Simulation summary

[r2SCAN] TaZn3 in Pm-3m: ρ = 10.66 g/cm3, energy relative to competing phases = 14 meV/atom, energy of cohesion = 3.20 eV atom⁻¹, density of states at the Fermi energy = 0.29 per eV per atom
[r2SCAN] NaScTi2O6 in R-3: ρ = 3.27 g/cm3, energy relative to competing phases = 54 meV/atom, energy of cohesion = 6.38 eV atom⁻¹
[r2SCAN] Ga22O5Se23 in Cm: ρ = 4.70 g/cm3, energy relative to competing phases = 60 meV/atom, energy of cohesion = 3.57 eV atom⁻¹
[r2SCAN] Cu2MgO4 in I41/a: ρ = 5.33 g/cm3, energy relative to competing phases = 12 meV/atom, energy of cohesion = 4.27 eV atom⁻¹
[r2SCAN] Na4Tl4Al6Si6O24BrF in P2: ρ = 3.88 g/cm3, energy relative to competing phases = 17 meV/atom, energy of cohesion = 5.64 eV atom⁻¹
[r2SCAN] PmMgIr in P2_1/m: ρ = 9.38 g/cm3, energy relative to competing phases = -49 meV/atom, density of states at the Fermi energy = 0.33 per eV per atom
[rev-vdW-DF2] OsP2 in Cmce: ρ = 9.61 g/cm3, density of states at the Fermi energy = 0.03 per eV per atom [experiment: OsP2 (loellingite, Pnnm): density = 9.531 g/cm³ (298 K)]
[r2SCAN+rVV10] Al35Si2Sb35 in P31m: ρ = 4.19 g/cm3, energy relative to competing phases = 32 meV/atom, energy of cohesion = 3.51 eV atom⁻¹, density of states at the Fermi energy = 0.07 per eV per atom